First-principles data

According to PBEsol on HSE06 geometries, C on O's site next to interstitial Cu in alpha-quartz SiO2 (space group P3221) (charge +1, spin 1, about C1 symmetry, nucleus: Si with 3 O at 1.61 to 1.62 Å and 1 C at 1.79 Å, 1.79 Å from the atom with the most spin) (remark: the ground state is unsure) has a net spin on the atom (in its Voronoi cell) of 0.036 electrons. According to LAK on r²SCAN geometries, an In atom (bonded to 6 O at 2.12 to 2.50 Å) in non-crystalline In–Ga–Zn oxide with [In]:[Ga]:[Zn] = 1:1:2 (defect-free, melt-quenched sample 4) (remark: such values missed their lab check, which had only other elements; a learned potential made the glass) has a quadrupole coupling C_Q of ¹¹⁵In of 139 MHz. At the r²SCAN+rVV10 on rescaled rev-vdW-DF2 geometries level, O absorbed interstitially just under the Si-terminated TaSi2(10-12) surface (areal oxygen concentration 1.0 nm⁻², lowest-energy configuration with the atom in the first 2.15 Å below the surface) (remark: the same calculation in rev-vdW-DF2 missed its lab check on pure metals) shows an absorption energy (O taken from gaseous H2O minus H2, negative if exothermic) of 0.98 eV and an energy relative to O on the surface of 2.57 eV. At the r²SCAN+SOC level, L12 ZrIr3 (space group No. 221) (remark: not checked against measurements) shows an electron-phonon coupling constant λ of 0.343, a transport electron-phonon coupling constant λ_tr of 0.334 and a logarithmic average phonon energy ω_log of 16.8 meV.